DFT results

[r²SCAN] 9R-BaGeO3: D_calc = 6.546 g cm⁻³, mean distance to the closest neighbouring atom = 2.097 Å, cell parameter a = 5.684 Å, unit cell dimension c = 21.05 Å, avg. distance from Ge to its 6 NNs = 1.922 Å; vs expt.: BaGeO3 (hexagonal): density = 4.73 g/cm³
[r²SCAN] ordered Ba0.5Sr0.5S6 (space group C2): D_calc = 2.628 g cm⁻³, mean distance to the closest neighbouring atom = 2.184 Å, cell parameter a = 10.19 Å, cell length b = 8.662 Å, unit cell dimension c = 9.253 Å, conventional-cell β = 109.4 degrees
[r²SCAN] ordered Sr0.5Ca2.5Sn5 (space group Amm2): D_calc = 5.282 g cm⁻³, mean distance to the closest neighbouring atom = 3.119 Å, cell parameter a = 10.64 Å, cell length b = 10.40 Å, unit cell dimension c = 8.381 Å, avg. distance from Sr to its 9 NNs = 3.419 Å
[r²SCAN] Mo5Ti4 (space group I4/mmm): D_calc = 7.725 g cm⁻³, mean distance to the closest neighbouring atom = 2.687 Å, cell parameter a = 9.562 Å, unit cell dimension c = 3.156 Å, avg. distance from Ti to its 14 NNs = 2.965 Å
[r²SCAN] ZrSiGe (space group Pm): D_calc = 6.074 g cm⁻³, mean distance to the closest neighbouring atom = 2.622 Å, avg. distance from Si to its 8 NNs = 2.755 Å, avg. distance from Ge to its 8 NNs = 2.754 Å
[r²SCAN] Ac4Cd4As3PO4 (space group I4mm): D_calc = 7.922 g cm⁻³, mean distance to the closest neighbouring atom = 2.608 Å, cell parameter a = 6.091 Å, unit cell dimension c = 18.96 Å, avg. distance from P to its 4 NNs = 2.705 Å, avg. distance from As to its 4 NNs = 2.770 Å
[r²SCAN] Al4NiRu4Ge (space group Cm): D_calc = 8.229 g cm⁻³, mean distance to the closest neighbouring atom = 2.514 Å, cell parameter a = 12.57 Å, cell length b = 4.193 Å, unit cell dimension c = 5.120 Å, conventional-cell β = 105.9 degrees
[r²SCAN] ordered Mg0.5Cd0.5S (space group Cm): D_calc = 3.482 g cm⁻³, mean distance to the closest neighbouring atom = 2.469 Å, cell parameter a = 13.52 Å, cell length b = 4.084 Å, unit cell dimension c = 7.047 Å, conventional-cell β = 100.2 degrees